Calculated properties

| Formula | Method | Remark | n-type Schottky barrier [eV] | p-type Schottky barrier [eV] |
|---|---|---|---|---|
| cubic Pd (100)/cubic CaF2 (111) | r2SCAN+rVV10 with HSE06 band edges | this method failed a lab check: a barrier's change between two metals on one substrate | 4.19 | 5.31 |